Relaxed structures from a DFT study of these cases:
- an N dangling bond (backed by three Ga) with added OH near the interface of Al2O3 on GaN(0001)
- an N dangling bond (backed by three Ga) near the interface of Al2O3 on GaN(0001)

They can include metastable forms and reference structures, such as a clean host or a free molecule. Learned potentials proposed many of the starting structures, and made any amorphous part.

A periodic cell (Al52Ga75H4N75O80), relaxed in r2SCAN:
286
Lattice="11.4785 0 0 -0.4415 11.47 0 -0.3313 -0.3754 23.6772" pbc="T T T"
N 7.873 5.505 0.042
N 0.796 10.102 0.031
N 8.744 2.463 0.11
N 2.528 4.008 0.105
N 10.969 4.794 0.125
N 6.961 8.557 0.146
N 6.541 0.178 0.232
N 0.341 1.695 0.196
N 4.743 6.272 0.18
N 3.899 9.363 0.189
N 10.054 7.84 0.272
N 9.157 10.893 0.282
N 1.699 7.037 0.394
Ga 5.164 1.494 0.675
Ga 2.167 2.192 0.713
Ga 7.358 3.746 0.674
Ga 2.549 10.632 0.749
Ga 10.476 3.013 0.771
Ga 4.316 4.475 0.769
Ga 9.586 6.011 0.802
Ga 6.56 6.751 0.772
Ga 0.338 8.382 0.836
Ga 5.669 9.834 0.824
Ga 10.966 11.347 0.801
Ga 8.301 0.738 0.85
Ga 1.222 5.205 0.875
Ga 3.515 7.588 0.879
Ga 8.684 9.086 0.879
N 5.19 1.445 2.668
N 2.117 2.2 2.683
N 10.506 2.973 2.724
N 7.402 3.732 2.677
N 4.311 4.493 2.731
N 6.537 6.789 2.734
N 2.546 10.622 2.714
N 10.959 11.375 2.742
N 8.293 0.693 2.777
N 1.228 5.247 2.803
N 9.622 6.017 2.754
N 3.455 7.568 2.805
N 0.362 8.33 2.771
N 8.73 9.09 2.803
N 5.653 9.858 2.762
Ga 3.438 0.936 3.349
Ga 5.647 3.216 3.339
Ga 6.513 0.188 3.369
Ga 0.357 1.699 3.365
Ga 8.73 2.486 3.373
Ga 2.56 3.966 3.389
Ga 10.936 4.745 3.411
Ga 7.847 5.501 3.362
Ga 4.777 6.27 3.381
Ga 1.68 7.042 3.412
Ga 10.064 7.804 3.394
Ga 6.961 8.57 3.406
Ga 3.878 9.367 3.392
Ga 0.802 10.114 3.408
Ga 9.183 10.884 3.398
N 6.522 0.18 5.319
N 3.428 0.934 5.308
N 0.351 1.692 5.323
N 8.745 2.468 5.329
N 5.649 3.222 5.3
N 2.547 3.978 5.341
N 7.854 5.516 5.315
N 4.766 6.286 5.329
N 10.067 7.806 5.343
N 6.971 8.587 5.349
N 3.872 9.359 5.338
N 9.188 10.879 5.346
N 10.942 4.745 5.359
N 1.667 7.041 5.356
N 0.788 10.104 5.35
Ga 4.323 4.495 5.94
Ga -0.085 -0.086 5.996
Ga 8.292 0.68 5.964
Ga 5.191 1.445 5.954
Ga 2.108 2.195 5.985
Ga 10.511 2.958 5.99
Ga 7.412 3.736 5.956
Ga 1.228 5.257 5.998
Ga 9.613 6.023 5.975
Ga 6.538 6.794 5.958
Ga 3.438 7.566 5.96
Ga 0.347 8.32 5.995
Ga 8.749 9.09 5.977
Ga 5.641 9.87 5.967
Ga 2.548 10.629 5.984
N 8.295 0.667 7.916
N 5.178 1.448 7.9
N 2.099 2.196 7.943
N 10.521 2.947 7.948
N 7.418 3.737 7.905
N 4.317 4.508 7.88
N 9.61 6.02 7.922
N 6.545 6.812 7.9
N 3.429 7.572 7.907
N 0.349 8.311 7.946
N 8.768 9.088 7.925
N 5.636 9.88 7.911
N 2.536 10.627 7.93
N -0.072 -0.097 7.951
N 1.22 5.257 7.967
Ga 8.739 2.448 8.546
Ga 5.639 3.231 8.509
Ga 2.574 3.974 8.548
Ga 4.771 6.299 8.493
Ga 6.981 8.615 8.519
Ga 3.866 9.361 8.545
Ga 6.514 0.201 8.56
Ga 3.426 0.93 8.59
Ga 0.352 1.666 8.635
Ga 10.906 4.746 8.583
Ga 7.845 5.526 8.562
Ga 1.679 7.054 8.58
Ga 10.068 7.787 8.589
Ga 0.793 10.082 8.616
Ga 9.196 10.878 8.579
N 5.633 3.254 10.433
N 4.781 6.321 10.413
N 6.99 8.664 10.449
N 6.489 0.247 10.506
N 3.402 0.926 10.543
N 8.741 2.45 10.482
N 2.602 3.973 10.508
N 7.816 5.533 10.521
N 10.071 7.753 10.541
N 3.854 9.373 10.484
N 9.217 10.885 10.524
N 0.349 1.635 10.63
N 10.877 4.743 10.557
N 1.697 7.029 10.562
N 0.804 10.02 10.577
Ga 7.394 3.719 11.049
Ga 1.226 5.215 11.002
Ga 10.476 2.927 11.142
Ga 4.378 4.557 11.07
Ga 6.511 6.866 11.07
Ga 3.489 7.585 11.09
Ga 8.773 9.109 11.091
Ga 5.634 9.92 11.063
Ga 8.281 0.666 11.179
Ga 5.15 1.521 11.171
Ga 2.127 2.212 11.211
Ga 2.54 10.612 11.207
Ga 9.536 6.02 11.275
Ga 0.34 8.24 11.252
Ga -0.511 11.27 11.294
H 8.314 0.608 12.712
O 1.109 5.033 12.835
O 6.576 7.382 12.833
O 4.797 1.941 12.942
O 7.317 3.377 12.872
O 4.766 4.784 12.912
O 3.866 7.501 12.893
O 9.067 8.963 12.919
O 5.331 9.989 12.878
O 1.835 2.461 13.05
O 10.395 3.009 13.077
O 9.032 6.134 13.13
O -0.253 10.707 13.085
O 2.555 10.844 13.09
O 0.224 7.863 13.161
Al 5.601 3.317 13.737
Al 8.133 7.672 13.66
Al 0.506 3.596 13.788
Al 5.285 8.374 13.807
Al 8.727 2.906 13.878
Al 4.011 6.06 13.926
Al 0.836 6.386 13.928
Al 4.165 10.888 13.935
Al 10.562 9.205 14.064
Al 1.125 11.157 14.291
Al 2.832 2.416 14.539
O 8.644 1.336 14.744
O -0.289 5.248 14.822
O 2.408 6.211 14.777
O 6.957 8.622 14.849
Al 9.338 5.741 14.91
O 5.523 0.468 15.008
O 4.11 3.616 14.987
O 4.233 9.415 14.97
O 0.395 0.805 15.138
O 5.076 6.854 15.058
O 9.65 7.63 15.096
O 3.026 0.759 15.222
O 6.642 2.982 15.22
O 8.981 4.017 15.177
O 0.71 9.655 15.23
O 9.433 10.241 15.207
Al 10.128 0.497 15.355
O 1.342 3.162 15.368
Al 7.013 1.177 15.584
O 7.525 5.944 15.632
Al 7.95 9.641 15.939
Al 6.495 7.317 16.118
Al 7.464 4.222 16.279
Al 4.491 0.843 16.495
Al 2.398 6.487 16.529
Al 0.607 1.955 16.619
Al -0.177 5.033 16.621
O 7.252 11.1 16.554
Al 4.355 3.971 16.715
Al 4.051 9.158 16.662
O 10.315 1.39 16.85
O 9.719 5.821 16.937
O 2.553 8.222 16.852
Al 0.975 9.162 16.891
O 0.745 6.423 16.99
Al 9.617 7.609 17.013
O 7.965 8.27 17.075
O 6.142 1.443 17.2
O 3.817 2.376 17.267
O 5.322 8.065 17.336
O 5.934 4.531 17.354
O 3.251 5.223 17.405
O 10.77 8.904 17.423
O -0.08 3.514 17.493
O 3.966 10.758 17.453
O 8.503 3.814 17.763
Al 9.586 2.466 18.014
Al 7.152 0.384 18.075
O 1.496 1.379 18.082
O 1.552 9.887 18.476
Al 9.057 5.355 18.679
O 8.494 1.207 18.761
Al 3.319 2.336 18.961
O 9.684 7.214 18.973
Al 5.073 7.689 19.051
Al 10.265 9.313 19.103
Al 1.522 0.008 19.21
Al 5.904 4.649 19.181
O 5.904 10.812 19.246
O 2.124 3.673 19.282
O 8.673 10.127 19.341
O -0.636 11.021 19.32
Al 0.315 3.468 19.377
O 10.712 4.96 19.425
Al 2.956 5.304 19.359
O 4.674 6.022 19.387
O 3.749 8.827 19.405
Al 4.089 10.668 19.356
O 10.572 2.196 19.513
O 1.706 6.643 19.504
O 3.392 0.62 19.592
Al 1.942 8.466 19.635
Al 9.857 0.511 19.677
O 4.827 3.273 19.65
O 7.545 5.208 19.7
Al -0.19 6.668 19.746
O 6.492 8.109 19.937
Al 7.105 9.703 19.864
O 0.103 8.487 20.043
O 1.55 -0.194 21.146
O 3.171 5.011 21.212
O 0.555 3.645 21.3
O 3.991 10.647 21.327
O 9.312 0.637 21.411
O 6.725 2.11 21.352
O 2.031 8.8 21.414
Al 5.23 2.971 21.544
O 5.819 4.795 21.543
O 10.768 6.33 21.522
O 3.408 2.294 21.558
O 8.971 3.865 21.583
Al 7.606 5.14 21.644
O 7.24 9.764 21.636
Al 3.168 0.478 21.677
O 8.018 6.933 21.718
O 4.811 7.65 21.739
O 10.032 9.287 21.725
Al 0.468 9.662 21.754
Al 8.342 2.142 21.896
Al 2.243 3.661 21.895
Al 10.616 4.512 21.916
Al 6.618 8.074 21.879
Al 4.462 5.901 21.991
Al 3.654 9.022 22.007
Al 9.62 7.55 22.121
Al 8.758 10.49 22.141
H 0.83 6.582 22.173
O 1.669 6.432 22.652
H 6.24 -0.224 22.887
H -0.002 1.296 22.851
N 3.098 0.515 23.658
N 5.261 2.878 23.66

A periodic cell (Al52Ga75H4N75O80), relaxed in r2SCAN:
286
Lattice="11.4785 0 0 -0.4415 11.47 0 -0.3313 -0.3754 23.6772" pbc="T T T"
N 7.874 5.5 0.045
N 0.8 10.08 0.036
N 8.742 2.456 0.116
N 2.523 4.009 0.085
N 10.963 4.786 0.147
N 6.542 0.179 0.238
N 0.341 1.687 0.197
N 4.758 6.269 0.158
N 6.962 8.568 0.163
N 3.91 9.371 0.187
N 10.058 7.829 0.28
N 9.16 10.891 0.286
N 1.703 7.03 0.369
Ga 5.163 1.49 0.677
Ga 2.164 2.191 0.708
Ga 7.36 3.742 0.677
Ga 2.546 10.628 0.747
Ga 10.473 3.004 0.778
Ga 4.315 4.472 0.753
Ga 9.584 6.006 0.814
Ga 6.571 6.756 0.773
Ga 3.52 7.588 0.843
Ga 5.673 9.84 0.838
Ga 10.972 11.334 0.8
Ga 8.303 0.732 0.857
Ga 1.221 5.202 0.871
Ga 0.34 8.365 0.853
Ga 8.692 9.085 0.886
N 5.188 1.444 2.669
N 2.116 2.2 2.679
N 10.503 2.969 2.73
N 7.399 3.729 2.679
N 4.308 4.491 2.717
N 6.534 6.788 2.734
N 2.543 10.62 2.713
N 10.958 11.372 2.744
N 8.291 0.69 2.783
N 1.227 5.245 2.799
N 9.617 6.015 2.764
N 3.444 7.563 2.773
N 0.355 8.329 2.786
N 8.728 9.089 2.81
N 5.649 9.857 2.772
Ga 3.436 0.934 3.348
Ga 5.644 3.216 3.337
Ga 6.51 0.188 3.375
Ga 0.356 1.695 3.366
Ga 8.727 2.482 3.378
Ga 2.559 3.965 3.385
Ga 10.935 4.742 3.412
Ga 7.843 5.498 3.367
Ga 4.77 6.27 3.37
Ga 1.675 7.04 3.41
Ga 10.059 7.801 3.404
Ga 6.959 8.569 3.41
Ga 3.872 9.36 3.385
Ga 0.799 10.113 3.412
Ga 9.183 10.883 3.403
N 6.52 0.18 5.323
N 3.427 0.932 5.308
N 0.349 1.69 5.324
N 8.741 2.466 5.334
N 5.646 3.221 5.298
N 2.546 3.976 5.338
N 7.85 5.513 5.319
N 4.762 6.286 5.32
N 3.869 9.354 5.333
N 10.94 4.744 5.359
N 1.667 7.038 5.354
N 10.063 7.804 5.351
N 6.968 8.586 5.352
N 0.787 10.103 5.354
N 9.186 10.878 5.351
Ga 4.321 4.495 5.938
Ga 11.392 -0.088 5.998
Ga 8.289 0.678 5.97
Ga 5.188 1.445 5.955
Ga 2.106 2.193 5.984
Ga 10.509 2.956 5.99
Ga 7.408 3.734 5.961
Ga 1.227 5.255 5.997
Ga 9.61 6.02 5.978
Ga 6.534 6.793 5.958
Ga 3.435 7.564 5.96
Ga 0.346 8.318 5.996
Ga 8.747 9.089 5.982
Ga 5.637 9.869 5.967
Ga 2.547 10.627 5.983
N 8.292 0.666 7.923
N 5.176 1.448 7.901
N 2.098 2.194 7.942
N 10.519 2.947 7.949
N 7.415 3.735 7.91
N 4.318 4.508 7.879
N 9.608 6.017 7.926
N 6.543 6.811 7.901
N 3.428 7.57 7.906
N 0.348 8.308 7.947
N 8.765 9.087 7.93
N 5.633 9.881 7.913
N 2.534 10.625 7.929
N -0.075 -0.1 7.952
N 1.218 5.256 7.965
Ga 5.636 3.229 8.514
Ga 2.573 3.975 8.545
Ga 4.77 6.298 8.494
Ga 6.978 8.615 8.522
Ga 3.865 9.36 8.545
Ga 6.51 0.202 8.568
Ga 3.426 0.927 8.588
Ga 0.349 1.663 8.632
Ga 8.738 2.447 8.55
Ga 10.906 4.744 8.586
Ga 7.843 5.525 8.565
Ga 1.679 7.052 8.581
Ga 10.067 7.785 8.591
Ga 0.791 10.079 8.616
Ga 9.194 10.877 8.583
N 5.631 3.251 10.441
N 4.781 6.321 10.414
N 6.482 0.254 10.518
N 3.401 0.922 10.542
N 8.742 2.45 10.487
N 2.603 3.974 10.504
N 7.815 5.532 10.526
N 10.07 7.751 10.542
N 6.987 8.666 10.452
N 3.855 9.372 10.483
N 9.215 10.885 10.528
N 0.344 1.631 10.623
N 10.878 4.742 10.56
N 1.699 7.027 10.563
N 0.802 10.016 10.577
Ga 1.227 5.214 11.007
Ga 10.48 2.926 11.146
Ga 7.394 3.718 11.052
Ga 4.377 4.559 11.072
Ga 6.51 6.867 11.074
Ga 3.49 7.586 11.092
Ga 8.772 9.107 11.093
Ga 5.631 9.923 11.07
Ga 8.28 0.667 11.186
Ga 5.137 1.525 11.187
Ga 2.122 2.21 11.192
Ga 2.539 10.607 11.205
Ga 9.537 6.019 11.279
Ga 0.34 8.235 11.255
Ga -0.511 11.267 11.296
H 8.314 0.606 12.719
O 1.119 5.027 12.839
O 6.582 7.384 12.836
O 7.319 3.363 12.875
O 4.784 4.796 12.909
O 3.876 7.51 12.894
O 9.072 8.96 12.919
O 5.326 9.999 12.883
O 4.746 1.979 12.962
O 1.841 2.445 13.025
O 10.41 3.004 13.082
O 9.041 6.131 13.136
O -0.249 10.702 13.087
O 2.557 10.832 13.086
O 0.228 7.851 13.16
Al 5.613 3.334 13.747
Al 8.14 7.669 13.663
Al 0.534 3.582 13.793
Al 5.292 8.385 13.81
Al 8.741 2.907 13.879
Al 4.026 6.068 13.923
Al 0.843 6.377 13.936
Al 4.157 10.894 13.953
Al 10.567 9.196 14.067
Al 1.134 11.137 14.29
Al 2.897 2.395 14.474
O 8.665 1.339 14.747
O -0.271 5.235 14.838
O 2.426 6.209 14.769
O 6.963 8.629 14.846
Al 9.355 5.742 14.918
O 5.552 0.476 14.998
O 4.132 3.63 14.989
O 4.247 9.422 14.982
O 5.082 6.863 15.063
O 9.656 7.637 15.093
O 3.073 0.741 15.199
O 0.428 0.785 15.156
O 6.653 2.986 15.226
O 8.98 4.023 15.174
O 0.72 9.631 15.225
O 9.443 10.249 15.205
O 1.406 3.13 15.337
Al 10.155 0.502 15.36
Al 7.036 1.183 15.584
O 7.526 5.949 15.636
Al 7.959 9.649 15.932
Al 6.504 7.326 16.121
Al 7.469 4.23 16.28
Al 4.515 0.85 16.491
Al 2.418 6.505 16.514
Al 0.652 1.971 16.61
O 7.265 11.105 16.554
Al 4.354 3.978 16.719
Al -0.16 5.072 16.65
Al 4.07 9.167 16.674
O 10.346 1.42 16.84
O 9.721 5.837 16.922
O 0.75 6.497 16.936
O 2.582 8.229 16.855
Al 0.978 9.127 16.887
Al 9.622 7.626 17.015
O 7.968 8.281 17.069
O 6.158 1.451 17.2
O 3.828 2.38 17.269
O 5.331 8.058 17.345
O 5.932 4.535 17.369
O 3.243 5.233 17.418
O 10.77 8.926 17.423
O 0.007 3.53 17.466
O 3.982 10.77 17.458
O 8.517 3.822 17.757
Al 9.584 2.464 18.008
Al 7.161 0.384 18.074
O 1.53 1.4 18.11
O 1.552 9.874 18.475
Al 9.069 5.37 18.668
O 8.506 1.206 18.756
Al 3.298 2.323 18.951
O 9.686 7.242 18.95
Al 5.079 7.69 19.06
Al 10.268 9.312 19.109
Al 1.531 -0.005 19.214
Al 5.908 4.64 19.198
O 5.914 10.819 19.247
O 2.146 3.689 19.344
O 10.755 4.982 19.313
O -0.629 11.028 19.31
Al 0.321 3.485 19.359
Al 2.941 5.332 19.355
O 4.663 6.02 19.435
O 3.759 8.833 19.403
O 8.681 10.134 19.355
Al 4.103 10.673 19.359
O 10.58 2.21 19.492
O 1.692 6.652 19.495
O 3.397 0.614 19.606
Al 1.948 8.466 19.638
Al 9.87 0.518 19.679
O 4.813 3.276 19.669
O 7.556 5.213 19.698
Al -0.221 6.67 19.789
O 6.492 8.122 19.941
Al 7.112 9.71 19.87
O 0.105 8.493 20.078
O 1.56 -0.235 21.148
O 0.532 3.663 21.292
O 3.079 5.133 21.313
O 4.013 10.659 21.331
O 9.332 0.639 21.413
O 6.726 2.063 21.351
O 10.52 6.25 21.416
O 2.071 8.776 21.416
Al 5.244 2.934 21.55
O 5.834 4.761 21.525
O 3.404 2.296 21.561
O 8.964 3.837 21.587
Al 7.628 5.143 21.639
O 7.233 9.784 21.643
Al 3.165 0.468 21.675
O 7.957 6.943 21.747
O 4.821 7.657 21.745
O 10.017 9.266 21.738
Al 0.476 9.601 21.759
Al 8.343 2.129 21.902
Al 2.225 3.639 21.869
Al 10.601 4.524 21.948
Al 6.609 8.102 21.898
Al 4.531 5.898 21.971
Al 3.678 9.041 22.008
Al 9.581 7.533 22.129
Al 8.766 10.488 22.143
H 2.019 6.204 22.198
O 1.189 6.533 22.597
H 6.245 -0.225 22.894
H -0.011 1.287 22.853
N 3.096 0.512 23.656
N 5.263 2.871 23.653

A periodic cell (Al52Ga75H4N75O80), relaxed in r2SCAN:
286
Lattice="11.4785 0 0 -0.4415 11.47 0 -0.3313 -0.3754 23.6772" pbc="T T T"
N 7.875 5.508 0.046
N 0.792 10.095 0.022
N 8.745 2.469 0.113
N 2.528 4.021 0.098
N 10.971 4.802 0.14
N 6.541 0.186 0.235
N 0.341 1.699 0.194
N 4.755 6.273 0.181
N 6.956 8.568 0.154
N 3.904 9.369 0.193
N 10.041 7.844 0.279
N 9.155 10.9 0.284
N 1.714 7.06 0.37
Ga 5.162 1.499 0.675
Ga 2.165 2.204 0.708
Ga 7.359 3.75 0.675
Ga 2.544 10.635 0.746
Ga 10.477 3.02 0.774
Ga 4.317 4.479 0.767
Ga 9.584 6.015 0.809
Ga 6.567 6.757 0.775
Ga 0.328 8.373 0.828
Ga 5.671 9.844 0.834
Ga 10.966 11.349 0.796
Ga 8.302 0.746 0.854
Ga 1.226 5.224 0.868
Ga 3.526 7.585 0.88
Ga 8.681 9.095 0.885
N 5.19 1.451 2.668
N 2.118 2.209 2.679
N 10.507 2.98 2.726
N 7.402 3.738 2.679
N 4.312 4.499 2.729
N 6.539 6.795 2.737
N 2.545 10.628 2.711
N 10.96 11.381 2.739
N 8.294 0.701 2.78
N 1.232 5.26 2.795
N 9.622 6.023 2.76
N 3.458 7.575 2.804
N 0.362 8.335 2.766
N 8.729 9.098 2.808
N 5.654 9.866 2.769
Ga 3.438 0.943 3.346
Ga 5.648 3.223 3.339
Ga 6.514 0.197 3.372
Ga 0.359 1.704 3.363
Ga 8.732 2.493 3.375
Ga 2.56 3.975 3.385
Ga 10.94 4.752 3.409
Ga 7.848 5.506 3.365
Ga 4.779 6.276 3.382
Ga 1.681 7.051 3.411
Ga 10.065 7.81 3.395
Ga 6.962 8.577 3.41
Ga 3.878 9.375 3.393
Ga 0.801 10.119 3.405
Ga 9.185 10.892 3.4
N 6.524 0.188 5.321
N 3.429 0.941 5.306
N 0.352 1.697 5.321
N 8.746 2.475 5.331
N 5.65 3.228 5.3
N 2.548 3.985 5.338
N 7.855 5.521 5.318
N 4.768 6.292 5.33
N 10.068 7.812 5.344
N 3.873 9.366 5.338
N 0.789 10.11 5.348
N 9.19 10.886 5.347
N 10.945 4.752 5.357
N 1.669 7.048 5.355
N 6.972 8.593 5.352
Ga 4.324 4.501 5.94
Ga -0.083 -0.08 5.995
Ga 8.294 0.686 5.966
Ga 5.192 1.452 5.954
Ga 2.109 2.202 5.983
Ga 10.513 2.964 5.988
Ga 7.413 3.742 5.958
Ga 1.23 5.263 5.997
Ga 9.615 6.029 5.975
Ga 6.539 6.8 5.96
Ga 3.439 7.572 5.96
Ga 0.349 8.326 5.995
Ga 8.751 9.097 5.978
Ga 5.642 9.877 5.967
Ga 2.549 10.636 5.982
N -0.07 -0.092 7.95
N 8.297 0.673 7.917
N 5.179 1.454 7.899
N 2.1 2.202 7.941
N 10.523 2.953 7.947
N 7.42 3.743 7.907
N 4.319 4.514 7.88
N 9.612 6.025 7.923
N 6.547 6.818 7.902
N 3.431 7.577 7.907
N 0.351 8.316 7.945
N 8.77 9.094 7.926
N 5.637 9.886 7.912
N 2.537 10.633 7.928
N 1.222 5.263 7.967
Ga 8.742 2.454 8.547
Ga 5.64 3.236 8.511
Ga 2.576 3.98 8.548
Ga 4.773 6.304 8.494
Ga 6.983 8.621 8.52
Ga 3.868 9.367 8.543
Ga 6.516 0.207 8.56
Ga 3.428 0.935 8.588
Ga 0.353 1.671 8.634
Ga 10.909 4.751 8.584
Ga 7.848 5.531 8.563
Ga 1.681 7.06 8.58
Ga 10.07 7.792 8.59
Ga 0.794 10.087 8.615
Ga 9.198 10.883 8.579
N 5.635 3.258 10.435
N 4.783 6.325 10.414
N 6.491 0.254 10.506
N 3.404 0.93 10.541
N 8.744 2.455 10.483
N 2.604 3.979 10.507
N 7.818 5.538 10.523
N 10.073 7.758 10.542
N 6.991 8.67 10.45
N 3.857 9.379 10.482
N 9.219 10.89 10.524
N 0.35 1.638 10.629
N 10.879 4.748 10.558
N 1.7 7.033 10.563
N 0.805 10.023 10.576
Ga 1.228 5.22 11.005
Ga 10.479 2.932 11.144
Ga 7.396 3.724 11.051
Ga 4.38 4.562 11.072
Ga 6.513 6.873 11.072
Ga 3.491 7.591 11.088
Ga 8.775 9.114 11.091
Ga 5.636 9.927 11.063
Ga 8.283 0.672 11.18
Ga 5.151 1.525 11.172
Ga 2.128 2.216 11.205
Ga 2.542 10.616 11.204
Ga 9.539 6.025 11.277
Ga 0.343 8.243 11.253
Ga -0.509 11.273 11.295
H 8.317 0.612 12.712
O 1.109 5.034 12.837
O 6.579 7.389 12.835
O 4.794 1.943 12.946
O 7.32 3.377 12.873
O 4.772 4.787 12.914
O 3.875 7.512 12.891
O 9.07 8.965 12.919
O 5.333 10.004 12.878
O 1.841 2.461 13.043
O 10.399 3.011 13.08
O 9.036 6.139 13.133
O -0.25 10.705 13.085
O 2.556 10.845 13.085
O 0.227 7.861 13.161
Al 5.607 3.319 13.741
Al 8.136 7.676 13.661
Al 0.515 3.595 13.791
Al 5.29 8.389 13.806
Al 8.731 2.91 13.881
Al 4.023 6.072 13.921
Al 0.84 6.385 13.933
Al 4.163 10.906 13.936
Al 10.565 9.203 14.065
Al 1.13 11.15 14.29
Al 2.848 2.41 14.525
O 8.653 1.339 14.745
O -0.283 5.247 14.831
O 2.421 6.212 14.768
O 6.962 8.631 14.849
Al 9.346 5.746 14.913
O 5.537 0.473 15.01
O 4.122 3.609 14.989
O 4.237 9.427 14.967
O 0.407 0.801 15.139
O 5.079 6.866 15.061
O 9.658 7.636 15.097
O 3.045 0.752 15.212
O 6.653 2.985 15.221
O 8.984 4.024 15.178
O 0.716 9.646 15.228
O 9.438 10.246 15.208
Al 10.139 0.5 15.354
O 1.363 3.153 15.36
Al 7.024 1.182 15.588
O 7.529 5.951 15.634
Al 7.955 9.649 15.941
Al 6.501 7.326 16.12
Al 7.469 4.228 16.281
Al 4.5 0.848 16.496
Al 2.413 6.494 16.517
Al 0.62 1.959 16.616
Al -0.169 5.053 16.636
O 7.258 11.106 16.559
Al 4.357 3.97 16.717
Al 4.061 9.166 16.655
O 10.325 1.399 16.846
O 9.723 5.837 16.942
O 2.572 8.225 16.853
Al 0.979 9.143 16.888
O 0.753 6.46 16.957
Al 9.626 7.623 17.014
O 7.971 8.277 17.074
O 6.148 1.45 17.203
O 3.819 2.376 17.272
O 5.329 8.077 17.339
O 5.936 4.532 17.356
O 3.249 5.223 17.404
O 10.776 8.92 17.429
O -0.056 3.52 17.483
O 3.97 10.761 17.454
O 8.512 3.821 17.762
Al 9.593 2.47 18.011
Al 7.156 0.391 18.079
O 1.503 1.367 18.077
O 1.558 9.873 18.478
Al 9.067 5.365 18.677
O 8.501 1.213 18.761
Al 3.322 2.336 18.966
O 9.7 7.248 18.978
Al 5.074 7.694 19.051
Al 10.257 9.299 19.116
Al 1.524 -0.004 19.201
Al 5.91 4.652 19.184
O 2.128 3.673 19.289
O 8.67 10.134 19.347
O 5.901 10.824 19.251
O -0.634 11.014 19.332
Al 0.316 3.48 19.376
O 10.731 4.975 19.382
Al 2.958 5.307 19.356
O 4.677 6.026 19.383
O 3.746 8.829 19.423
Al 4.088 10.672 19.351
O 10.582 2.199 19.505
O 1.702 6.646 19.504
O 3.392 0.62 19.596
Al 1.946 8.457 19.629
Al 9.862 0.514 19.678
O 4.832 3.274 19.652
O 7.554 5.218 19.697
Al -0.2 6.667 19.8
O 6.484 8.123 19.941
Al 7.101 9.714 19.87
O 0.118 8.505 20.081
O 1.576 -0.251 21.139
O 3.177 5.022 21.211
O 0.548 3.66 21.297
O 3.977 10.641 21.327
O 9.318 0.643 21.412
O 6.727 2.102 21.356
Al 5.234 2.968 21.543
O 5.83 4.79 21.536
O 10.656 6.309 21.492
O 2.038 8.698 21.465
O 3.4 2.297 21.553
O 8.977 3.865 21.588
Al 7.617 5.146 21.643
O 7.225 9.78 21.642
Al 3.165 0.479 21.677
O 7.982 6.942 21.731
O 4.811 7.647 21.745
O 10.009 9.28 21.727
Al 0.445 9.637 21.747
Al 8.347 2.149 21.898
Al 2.238 3.674 21.885
Al 10.622 4.541 21.936
Al 6.609 8.087 21.888
Al 4.479 5.893 21.993
Al 3.677 9.029 22.016
Al 9.592 7.543 22.129
Al 8.75 10.496 22.143
H 1.668 7.258 22.156
O 1.586 6.393 22.625
H -0.01 1.306 22.849
H 6.247 -0.217 22.891
N 3.094 0.519 23.656
N 5.261 2.881 23.657
